First-principles data

crystal  case  functional  remark  result
gas-phase reaction B(NMe2)(OH)2 → B(OH)2 + NMe2  -  a collision-limit estimate on r²SCAN-D4//PBE0-D3(BJ)  not checked against measurements  log10 of an upper bound on the high-pressure rate constant in s⁻¹ (200 °C) -30.2; log10 of an upper bound on the high-pressure rate constant in s⁻¹ (300 °C) -21.6; log10 of an upper bound on the high-pressure rate constant in s⁻¹ (400 °C) -15.5
gas-phase reaction BiMe2(NiPr2) → BiMe2 + NiPr2  -  a collision-limit estimate on ωB97M-V//PBE0-D3(BJ)  not checked against measurements  log10 of an upper bound on the high-pressure rate constant in s⁻¹ (200 °C) 0.9; log10 of an upper bound on the high-pressure rate constant in s⁻¹ (300 °C) 4.1; log10 of an upper bound on the high-pressure rate constant in s⁻¹ (400 °C) 6.4
gas-phase reaction CrF → Cr + F  -  a collision-limit estimate on ωB97M(2)//PBE0-D3(BJ)  not checked against measurements  log10 of an upper bound on the high-pressure rate constant in s⁻¹ (200 °C) -38.8; log10 of an upper bound on the high-pressure rate constant in s⁻¹ (300 °C) -29.4; log10 of an upper bound on the high-pressure rate constant in s⁻¹ (400 °C) -22.8
gas-phase reaction Si(NMe2)3(Me-amd) → Si(NMe2)3 + Me-amd  Me-amd: N,N'-dimethylacetamidinato  a collision-limit estimate on CCSD(T)//PBE0-D3(BJ)  not checked against measurements; the program warned about an electronic state  log10 of an upper bound on the high-pressure rate constant in s⁻¹ (200 °C) -26.1; log10 of an upper bound on the high-pressure rate constant in s⁻¹ (300 °C) -17.8; log10 of an upper bound on the high-pressure rate constant in s⁻¹ (400 °C) -11.9
gas-phase reaction InCl3(NH2Me) → InCl3 + MeNH2  -  a collision-limit estimate on PBE0-D3(BJ)  not checked against measurements  log10 of an upper bound on the high-pressure rate constant in s⁻¹ (200 °C) 3.1; log10 of an upper bound on the high-pressure rate constant in s⁻¹ (300 °C) 5.7; log10 of an upper bound on the high-pressure rate constant in s⁻¹ (400 °C) 7.5
gas-phase reaction AlEt3(CO) → AlEt3 + CO  -  a collision-limit estimate on ωB97M-V//PBE0-D3(BJ)  not checked against measurements; at the collision or kT/h limit  log10 of an upper bound on the high-pressure rate constant in s⁻¹ (200 °C) 13.0
gas-phase reaction BCl2(OMe) → BCl(OMe) + Cl  -  a collision-limit estimate on r²SCAN-D4//PBE0-D3(BJ)  not checked against measurements  log10 of an upper bound on the high-pressure rate constant in s⁻¹ (200 °C) -36.8; log10 of an upper bound on the high-pressure rate constant in s⁻¹ (300 °C) -27.4; log10 of an upper bound on the high-pressure rate constant in s⁻¹ (400 °C) -20.8
gas-phase reaction In(SiMe3)Cl2 → InCl2 + SiMe3  -  a collision-limit estimate on PBE0-D3(BJ)  not checked against measurements  log10 of an upper bound on the high-pressure rate constant in s⁻¹ (200 °C) -11.1; log10 of an upper bound on the high-pressure rate constant in s⁻¹ (300 °C) -6.0; log10 of an upper bound on the high-pressure rate constant in s⁻¹ (400 °C) -2.4
gas-phase reaction Ru(iPr-fmd)3 → Ru(iPr-fmd)2 + iPr-fmd  iPr-fmd: N,N'-diisopropylformamidinato  a collision-limit estimate on PBE0-D3(BJ)  not checked against measurements  log10 of an upper bound on the high-pressure rate constant in s⁻¹ (200 °C) -7.5; log10 of an upper bound on the high-pressure rate constant in s⁻¹ (300 °C) -2.3; log10 of an upper bound on the high-pressure rate constant in s⁻¹ (400 °C) 1.4
the gas-phase reaction Co(C2Me2)(CO)2(NO) → Co(C2Me2)(CO)(NO) + CO  C2Me2: 2-butyne  a collision-limit estimate on ωB97M-V//PBE0-D3(BJ)  not checked against measurements; the functionals disagree widely; spin-contaminated; at the collision or kT/h limit  log10 of an upper bound on the high-pressure rate constant in s⁻¹ (400 °C) 13.1
gas-phase reaction GeH3(iBu) → GeH3 + iBu  -  a collision-limit estimate on ωB97M-V//PBE0-D3(BJ)  not checked against measurements  log10 of an upper bound on the high-pressure rate constant in s⁻¹ (200 °C) -15.5; log10 of an upper bound on the high-pressure rate constant in s⁻¹ (300 °C) -9.5; log10 of an upper bound on the high-pressure rate constant in s⁻¹ (400 °C) -5.3
gas-phase reaction CuH → Cu + H  -  a collision-limit estimate on PBE0-D3(BJ)  not checked against measurements  log10 of an upper bound on the high-pressure rate constant in s⁻¹ (200 °C) -12.9; log10 of an upper bound on the high-pressure rate constant in s⁻¹ (300 °C) -8.0; log10 of an upper bound on the high-pressure rate constant in s⁻¹ (400 °C) -4.5